Computed values

With DFT (r2SCAN), we obtain for orthorhombic Cd₂La₆Os in Immm a crystal density of 7.19 g/cm^3, a formation energy ΔE_cp relative to the most competing phases of 41 meV atom⁻¹, an E_coh per atom of 3.99 eV atom⁻¹ and a density of states at the Fermi level of 1.09 per eV per atom.